Computed values

compound	space group	case	method	theoretical smallest direct gap [eV]
AlB₃N₄	Pm, #6	-	GFN1-xTB (tight binding)	0.856
SnSe	-	sheet	HSE06	1.237